Calculated properties

beta-silicon nitride, neutral interstitial Si, Si-rich limit, 28-atom supercell / r2SCAN+rVV10 (remark: doubtful: it includes the strain energy of another functional's geometry) / formation energy 6.67 eV
InAlPAs (space group #156), neutral Al on the P site (next to 3 Al and 1 In), relative to the pure elements, supercell of 36 atoms / DFT (PBEsol) (remark: doubtful) / formation energy 3.39 eV
Cd2SSe (space group #160), neutral S monovacancy (site 1 of 2), relative to the pure elements, supercell of 32 atoms / DFT (PBEsol) / formation energy 2.74 eV
Al3InP4 (space group #215), neutral P monovacancy, relative to the pure elements, supercell of 32 atoms / DFT (PBEsol) / formation energy 3.65 eV
RuNiSi4 (space group P4/mmm), neutral Si-on-Ni antisite, 24-atom cell, from the pure elements / SevenNet-0 (machine-learned potential) / formation energy 1.72 eV
anti-rutile dititanium nitride, neutral H interstitial defect, Ti-rich limit, 24-atom supercell / DFT (r2SCAN) / formation energy -0.48 eV
ZrTiSi2 (space group #11), neutral Zr monovacancy, relative to the pure elements, supercell of 32 atoms / DFT (LDA) (remark: doubtful: it includes the strain energy of another functional's geometry) / formation energy 4.16 eV
rock-salt LiCl (space group Fm-3m), neutral Cl vacancy, 32-atom cell, Li-rich / PBEsol+D3(BJ) (remark: doubtful: it includes the strain energy of another functional's geometry) / formation energy 1.02 eV